Formula  Space group  System  Theory  Remark  Result
HfSn3S8  P2/m  As replacing S (site 2 of 4), 12.5% As  PBE+D3(BJ)  doubtful  total spin moment per cell 0.117 Bohr magnetons; maximum site-projected spin moment 0.034 Bohr magnetons
Al5NP4(100) surface  Imm2  5.6 Å film  HSE06@PBE  -  calculated direct gap Eg,dir 1.223 eV
In2SeS  P63mc  -  r2SCAN+D3(BJ)  -  calculated direct gap Eg,dir 0.988 eV
Mo2SeTe3  Pm  -  PET-MAD-S 1.6 (machine-learned potential)  doubtful: it includes the strain energy of another functional's geometry  ΔHf -0.35 eV per atom
Mg3PAs  Pmm2  neutral vacancy on the Mg sublattice (site 1 of 3), 30-atom cell  PBE+D3  doubtful: the moment doesn't fit the electron count, so bands are partly filled on this k-mesh  total spin moment per cell 0.587 Bohr magnetons; maximum site-projected spin moment 0.106 Bohr magnetons
Hf4Zr2Ni3Pt3Ge6  Pmm2  -  r²SCAN  -  electron band mass 0.63 m_e
WGeSi(110) surface  I4mm  6.9 Å film  GGA-PBEsol  -  average distance from each atom to its closest neighbor 2.541 Å; geometric slab thickness excluding atomic radii 5.013 Å; minimum nearest-neighbour distance 2.485 Å
Li4Ag2PbBi  R3m  (11-20) surface, 7.1 Å film  r2SCAN+SOC  doubtful: it includes the strain energy of another functional's geometry  surface energy σ 0.59 J m⁻²
GaAl5P4Sb2  Cm  -  LDA  doubtful: it includes the strain energy of another functional's geometry  ΔHf -0.36 eV per atom
cubic GeTe  Fm-3m  -  WC  -  DOS near EF (about ±0.4 eV) 0.127 states/eV per atom
WMoTe4  P-6m2  -  HSEsol  -  calculated width of the largest electronic gap close to EF 1.171 eV; calculated E_LUMO − E_HOMO 1.171 eV
YPb2VO6(010) surface  Amm2  12.4 Å film  GGA-PBEsol  -  average distance from each atom to its closest neighbor 1.970 Å; geometric slab thickness excluding atomic radii 11.88 Å; minimum nearest-neighbour distance 1.632 Å
EuCuAs  P63/mmc  neutral antisite Cu on the As sublattice, 24-atom cell  LDA  doubtful  DOS near EF (about ±0.4 eV) 1.363 states/eV per atom; spin polarization near the Fermi level 72.89 %
Mg2CdZn3O6(10-10) surface  P31m  9.9 Å film  LDA  -  calculated direct gap Eg,dir 1.653 eV
AgAl5  C2/m  Zn replacing Ag, 1 in 6  GGA-PBEsol  -  DOS near EF (about ±0.4 eV) 0.371 states/eV per atom
HfNi3(0001) surface  R-3m  12.7 Å film  GGA-PBEsol  -  surface energy σ 2.41 J m⁻²